DFT results

crystal	space group	theory	result
MoSeS	P-3m1	HSE06	least vertical distance from the electrons' band to the next, near its edge, in HSE06, up to 5 eV 0.03 eV; limited density-of-states mass of the electrons in HSE06 2.09 mₑ
ZnLiNaS2	#156	r²SCAN	shear modulus 28.2 GPa; Young's modulus 70.2 GPa